- Tl2BaHgF6 in R-3: DFT-PBEsol density 6.97 g/cm³
- MgAg2In in Fm-3m: DFT-r2SCAN density 7.87 g/cm³, energy above competing phases -13 meV/atom, cohesive energy 2.62 eV/atom, states at Fermi level 0.20 per eV per atom
- Ni2SbTe2 in P63/mmc: r²SCAN+rVV10 density 7.88 g/cm³, energy above competing phases -29 meV/atom, cohesive energy 3.81 eV/atom, states at Fermi level 0.43 per eV per atom
- Ca6Ni7 in R-3m: DFT-r2SCAN density 4.42 g/cm³, energy above competing phases 210 meV/atom, cohesive energy 3.37 eV/atom, states at Fermi level 0.58 per eV per atom
- MnFeRhCl6 in P21212: r²SCAN+rVV10 density 3.81 g/cm³, energy above competing phases 80 meV/atom, cohesive energy 3.59 eV/atom
- BeFeF5 in C2/c: r²SCAN+U density 3.17 g/cm³, energy above competing phases 18 meV/atom
- Pt2CoSi in Fmmm: DFT-r2SCAN density 14.77 g/cm³, energy above competing phases 139 meV/atom, cohesive energy 5.63 eV/atom, states at Fermi level 0.23 per eV per atom
- PoO2 in Fm-3m: r²SCAN+rVV10 density 9.95 g/cm³, cohesive energy 3.82 eV/atom; vs measured: density = 8.9 g/cm³ (cubic, 298 K)
- La3Ni in Pnma: DFT-r2SCAN density 6.48 g/cm³, energy above competing phases 0 meV/atom, cohesive energy 4.28 eV/atom, states at Fermi level 1.08 per eV per atom
- EuMn4Al8 in I4/mmm: DFT-r2SCAN density 4.70 g/cm³, energy above competing phases 11 meV/atom, cohesive energy 3.69 eV/atom, states at Fermi level 0.50 per eV per atom
- SrTa2O6 in P4/mmm: DFT-r2SCAN density 7.35 g/cm³, cohesive energy 7.13 eV/atom
- V2MnCoB4 in Pmm2: DFT-r2SCAN density 6.20 g/cm³, cohesive energy 5.81 eV/atom, states at Fermi level 0.41 per eV per atom